According to rev-vdW-DF2, Rh(acac)(cod) adsorbed on Rh(111) precovered with 23.5 B per nm² (1.57 nm² cell, acac: acetylacetonate, cod: 1,5-cyclooctadiene) (remark: the surface itself rearranges; an adsorbed state may be short-lived; the layer has a lower arrangement that the search missed; the search may have missed a lower arrangement of the layer) has a d(Rh_ads–B_surf), shortest of 2.05 Å, a d(C_ads–B_surf), shortest of 1.61 Å, a r_max(C–C), adsorbate-internal bonds of 1.54 Å, a d(Rh–O) in the adsorbate of 2.29 Å, a d(C–O) in the adsorbate of 1.24 Å and a longest Rh-C bond length in the adsorbate of 2.18 Å.